First-principles data

InB3N4 [Cm, no. 8] / PET-OMat-S (machine-learned potential) / formation energy: -0.59 eV/atom
C4H6I2N2Zn [Cmcm, no. 63], at 8 GPa / HSE06+D3 / longest distance from N to its first shell of neighbours: 1.146 Å / change in volume: -30.23 %